DFT results

GGA-PBEsol run on CdHgZn2Te4 [Amm2], neutral Cd-site vacancy, simulation box of 32 atoms (remark: doubtful) finished: net μ_spin per cell = 0.287 μ_B, maximum local spin moment = 0.038 μ_B